Calculated properties

| crystal | space group | system | method | result |
|---|---|---|---|---|
| lutetium nickel phosphide (LuNi4P2) | P42/mnm | (001) face, 5.3 Å thick | MACE-MPA-0 (machine-learned potential) | specific surface energy 1.81 J/m² |
| TaNbCN | Cm | - | DFT (PBE) | minimum distance between any two atoms 2.226 Å |